Calculated properties

Calculations on a neutral P-on-Au antisite (3-fold site) in Au2PbP2 (Cmcm) (30-atom cell) with DFT (PBEsol) yield a max. displacement of host atoms of 0.116 angstrom.

With DFT (PBEsol), we obtain for Ge at the Ga position (Ge_Ga) in Ag2GaAlSe4 (I-4, no. 82) (substitution level 1/4) a lattice parameter a of 5.931 angstrom, a unit cell dimension c of 11.15 angstrom, an average distance from the impurity site to the 4 nearest atoms of 2.529 angstrom and a volume change per atom of 0.892 %.

With DFT (PBE), we obtain for the (100) surface of BaNbMnAs2 (I-4m2) (6.0 Å film) a magnetic moment of 0.51 μB per atom.

With DFT (PBEsol), we obtain for a TaSi2C3(11-20) slab (P3m1, no. 156) (6.3 Å thick film) an ionization energy of 4.42 eV.

With r²SCAN+D3(BJ), we obtain for InGa3AlP2As3 (Cm, no. 8) (remark: doubtful: it includes the strain energy of another functional's geometry) an In4AlP2As3–Ga4AlP2As3 mixing energy (Cm endmembers as reference) of 6.468 meV atom⁻¹.

With DFT-LDA, we obtain for a C49 ZrSi2(110) slab (14.3 Å thick film) a density of states N(E) averaged over approximately EF ± 0.2 eV of 0.352 states/eV per atom.

Calculations on a MnSb(11-20) slab (P63/mmc, no. 194) (8.0 Å thick film) with rev-vdW-DF2 yield a density of states N(E) averaged over approximately EF ± 0.4 eV of 0.783 states/eV per atom, a spin polarisation in the vicinity of the Fermi level of -23.75 % and a highest spin moment of any atom of 3.325 Bohr magnetons.

With DFT (PBE), we obtain for a neutral Sn-site vacancy (V_Sn) (site 2 of 2) in MgZnSn2O6 (R3, no. 146) (vs. pure elements, 40 atoms/cell) a defect formation enthalpy ΔHf of 9.94 eV.

Calculations on the (100) surface of D022 TaAl3 (I4/mmm) (11.5 Å film) with DFT (PBEsol) yield a density of states N(E) averaged over approximately EF ± 0.2 eV of 0.398 states/eV per atom.

With r2SCAN meta-GGA, we obtain for Nb3Co5Ni3 (Cm, no. 8) a density of states N(E) averaged over approximately EF ± 0.4 eV of 0.928 states/eV per atom, a spin polarisation in the vicinity of the Fermi level of -50.59 % and a highest spin moment of any atom of 1.460 Bohr magnetons.

With DFT (PBEsol), we obtain for a Hf4N3(100) slab (I4/mmm, no. 139) (6.8 Å thick film) an E_vac − EF of 2.45 eV.

Calculations on WSeTe (P63mc) with r2SCAN meta-GGA (remark: doubtful: it includes the strain energy of another functional's geometry) yield a formation enthalpy of -0.32 eV atom⁻¹.